{"compound": "reaction 5 Al(CH3CH(CH2)CH3)3(g) + Ni(Me-amd)2(g) → NiAl3(s) + 2 Al(CH3CH(CH2)CH3)2(Me-amd)(g) + 11 CH3C(CH2)CH3(g) + 11/2 H2(g)", "system": "Me-amd: N,N'-dimethylacetamidinate", "method": "rev-vdW-DF2", "remark": "this method missed its lab check, putting depositions too far uphill", "ΔE_elec of reaction [eV]": 1.99, "ΔG_rxn (200 °C, each gas at 1 bar) [eV]": -8.08, "ΔG_rxn (300 °C, each gas at 1 bar) [eV]": -9.87, "ΔG_rxn (400 °C, each gas at 1 bar) [eV]": -11.66}
{"compound": "reaction TaBr5(g) + H2(g) + NH3(g) → TaN(s) + 5 HBr(g)", "method": "optB88-vdW//rev-vdW-DF2", "remark": "this method missed its lab check, putting depositions too far uphill", "ΔE_elec of reaction [eV]": 2.39, "ΔG_rxn (200 °C, each gas at 1 bar) [eV]": 0.83, "ΔG_rxn (300 °C, each gas at 1 bar) [eV]": 0.59, "ΔG_rxn (400 °C, each gas at 1 bar) [eV]": 0.34}
{"compound": "reaction Mo(N(CH3)2)4(g) → Mo(s) + 8/3 CH3NCH2(g) + 2/3 N2(g) + 8/3 CH4(g)", "method": "RPBE//rev-vdW-DF2", "remark": "this method missed its lab check, putting depositions too far uphill", "ΔE_elec of reaction [eV]": -1.01, "ΔG_rxn (200 °C, each gas at 1 bar) [eV]": -4.95, "ΔG_rxn (300 °C, each gas at 1 bar) [eV]": -5.68, "ΔG_rxn (400 °C, each gas at 1 bar) [eV]": -6.41}
{"compound": "the reaction Ru(CH3)Cp(CO)2(g) + 23/4 NH3(g) → Ru(s) + 23/4 HCN(g) + 2 CO(g) + 37/4 H2(g) + 1/4 CH4(g)", "method": "RPBE//rev-vdW-DF2", "remark": "this method missed its lab check, putting depositions too far uphill", "ΔE_elec of reaction [eV]": 12.60, "ΔG_rxn (200 °C, each gas at 1 bar) [eV]": 3.63, "ΔG_rxn (300 °C, each gas at 1 bar) [eV]": 2.23, "ΔG_rxn (400 °C, each gas at 1 bar) [eV]": 0.81}
{"compound": "reaction Ni(dmap)2(g) + 3/2 [Al(CH3)2Cl]2(g) → NiAl(s) + 1/2 Al(dmap)(CH3)2(g) + 3/2 Al(dmap)Cl2(g) + 5 CH3(g)", "system": "dmap: 1-dimethylamino-2-propoxide", "method": "r2SCAN+rVV10//rev-vdW-DF2", "remark": "this method missed its lab check, putting depositions too far uphill", "ΔE_elec of reaction [eV]": 4.71, "ΔG_rxn (200 °C, each gas at 1 bar) [eV]": 1.10, "ΔG_rxn (300 °C, each gas at 1 bar) [eV]": 0.45, "ΔG_rxn (400 °C, each gas at 1 bar) [eV]": -0.19}
{"compound": "reaction Rh(EtCp)(chd)(g) + 7/2 N2H4(g) → Rh(s) + C6H6(g) + 7 HCN(g) + 9 H2(g)", "system": "chd: 1,3-cyclohexadiene", "method": "r2SCAN+rVV10//rev-vdW-DF2", "remark": "this method missed its lab check, putting depositions too far uphill", "ΔE_elec of reaction [eV]": 9.80, "ΔG_rxn (200 °C, each gas at 1 bar) [eV]": -1.01, "ΔG_rxn (300 °C, each gas at 1 bar) [eV]": -2.76, "ΔG_rxn (400 °C, each gas at 1 bar) [eV]": -4.53}
{"compound": "net reaction W(CO)6(gas) + 3 H2O2(gas) → W(solid) + 6 CO2(gas) + 3 H2(gas)", "method": "rev-vdW-DF2", "remark": "this method missed its lab check, putting depositions too far uphill", "ΔE_elec of reaction [eV]": -9.97, "ΔG_rxn (200 °C, each gas at 1 bar) [eV]": -13.04, "ΔG_rxn (300 °C, each gas at 1 bar) [eV]": -13.57, "ΔG_rxn (400 °C, each gas at 1 bar) [eV]": -14.10}
{"compound": "reaction Ti(N(CH3)2)3Cp(g) + 2 SiH3N(CH3)2(g) → TiSi2(s) + CpH(g) + 5 CH3NCH2(g) + 5 H2(g)", "method": "r2SCAN+rVV10//rev-vdW-DF2", "remark": "this method missed its lab check, putting depositions too far uphill", "ΔE_elec of reaction [eV]": 7.81, "ΔG_rxn (200 °C, each gas at 1 bar) [eV]": 1.66, "ΔG_rxn (300 °C, each gas at 1 bar) [eV]": 0.58, "ΔG_rxn (400 °C, each gas at 1 bar) [eV]": -0.50}
{"compound": "reaction 5 MoOCl4(g) + 3 SiCl4(g) + 21 H2(g) → Mo5Si3(s) + 32 HCl(g) + 5 H2O(g)", "method": "r2SCAN+rVV10//rev-vdW-DF2", "remark": "this method missed its lab check, putting depositions too far uphill", "ΔE_elec of reaction [eV]": 9.57, "ΔG_rxn (200 °C, each gas at 1 bar) [eV]": 3.98, "ΔG_rxn (300 °C, each gas at 1 bar) [eV]": 2.62, "ΔG_rxn (400 °C, each gas at 1 bar) [eV]": 1.30}
{"compound": "overall reaction 5 Ti[CH3CH(CH3)O]4(g) + 12 SiHCl3(g) → Ti5Si3(s) + 9 SiCl4(g) + 20 CH3C(CH3)O(g) + 16 H2(g)", "method": "RPBE//rev-vdW-DF2", "remark": "this method missed its lab check, putting depositions too far uphill", "ΔE_elec of reaction [eV]": 24.68, "ΔG_rxn (200 °C, each gas at 1 bar) [eV]": 1.55, "ΔG_rxn (300 °C, each gas at 1 bar) [eV]": -2.50, "ΔG_rxn (400 °C, each gas at 1 bar) [eV]": -6.54}
{"compound": "reaction 21/2 ScSi(s) + Sc(Me-amd)Cp2(g) → 19/2 ScH2(s) + 2 ScN(s) + 21/2 SiC(s) + 7/2 C(s)", "system": "Me-amd: N,N'-dimethylacetamidinate", "method": "r2SCAN+rVV10//rev-vdW-DF2", "remark": "this method missed its lab check, putting depositions too far uphill", "ΔE_elec of reaction [eV]": -15.17, "ΔG_rxn (200 °C, each gas at 1 bar) [eV]": -14.30, "ΔG_rxn (300 °C, each gas at 1 bar) [eV]": -13.72, "ΔG_rxn (400 °C, each gas at 1 bar) [eV]": -13.15}
{"compound": "reaction Sc(MeCp)3(g) + SiHCl3(g) → ScSi(s) + 3 cyclo[C(CH2)CHCHCHCH](g) + 1/2 H2(g) + 3 HCl(g)", "method": "RPBE//rev-vdW-DF2", "remark": "this method missed its lab check, putting depositions too far uphill", "ΔE_elec of reaction [eV]": 6.61, "ΔG_rxn (200 °C, each gas at 1 bar) [eV]": 3.00, "ΔG_rxn (300 °C, each gas at 1 bar) [eV]": 2.36, "ΔG_rxn (400 °C, each gas at 1 bar) [eV]": 1.71}
{"compound": "the reaction NiCp2(g) + 3 SiH2I2(g) → NiSi2(s) + CpH(g) + 5/2 C2H4(g) + SiI2(g) + 2 I2(g)", "method": "rev-vdW-DF2", "remark": "this method missed its lab check, putting depositions too far uphill", "ΔE_elec of reaction [eV]": 1.49, "ΔG_rxn (200 °C, each gas at 1 bar) [eV]": 0.10, "ΔG_rxn (300 °C, each gas at 1 bar) [eV]": -0.25, "ΔG_rxn (400 °C, each gas at 1 bar) [eV]": -0.58}
{"compound": "the reaction 2 Co(tmeda)Cl2(g) + 13 AlH3(N(CH3)3)(g) → Co2Al9(s) + 4 AlCl(g) + 13 N(CH3)3(g) + 4 C2H4(g) + 4 HCN(g) + 51/2 H2(g)", "system": "tmeda: tetramethylethylenediamine", "method": "optB88-vdW//rev-vdW-DF2", "remark": "this method missed its lab check, putting depositions too far uphill", "ΔE_elec of reaction [eV]": 11.87, "ΔG_rxn (200 °C, each gas at 1 bar) [eV]": -13.51, "ΔG_rxn (300 °C, each gas at 1 bar) [eV]": -18.15, "ΔG_rxn (400 °C, each gas at 1 bar) [eV]": -22.83}
{"compound": "the reaction Cu(s) + HI(g) → CuI(s) + 1/2 H2(g)", "method": "optB88-vdW//rev-vdW-DF2", "remark": "not checked against measurements", "ΔE_elec of reaction [eV]": -0.77, "ΔG_rxn (200 °C, each gas at 1 bar) [eV]": -0.39, "ΔG_rxn (300 °C, each gas at 1 bar) [eV]": -0.32, "ΔG_rxn (400 °C, each gas at 1 bar) [eV]": -0.25}
{"compound": "reaction 67/5 CuAl(s) + Cu(P(CH3)3)Cp(g) → 8/5 Cu9Al4(s) + 3/2 Al4C3(s) + AlP(s) + 7/2 CH4(g)", "method": "RPBE//rev-vdW-DF2", "remark": "this method missed its lab check, putting depositions too far uphill", "ΔE_elec of reaction [eV]": -3.46, "ΔG_rxn (200 °C, each gas at 1 bar) [eV]": -4.85, "ΔG_rxn (300 °C, each gas at 1 bar) [eV]": -5.08, "ΔG_rxn (400 °C, each gas at 1 bar) [eV]": -5.31}